First-principles data

crystal & space group & case & method & remark & work function Φ [eV] \\
\hline
monoclinic H4FeMnO4 & P2/m, no. 10 & sheet, 1 monolayer & rVV10 & not the ground state & 2.02 \\